{"formula": "Ga2Al2N3Sb", "sg": "Cm, No. 8", "xc": "DFT (LDA)", "remark": "without LO-TO splitting", "highest optical phonon frequency at Γ [cm⁻¹]": 869}